## ZrCl4/amorphous HfO2 adsorption system with a bare substrate, coverage 0.84 per nm², reacted: split into ZrCl3 (on Hf and O) and Cl (on Hf), 1 Zr-Cl bond opened
r2SCAN+rVV10 results
remark: not checked against measurements; one small patch, and a learned potential made the glass; other products may be lower
reactive adsorption energy from the gas (negative if exothermic): -3.96 eV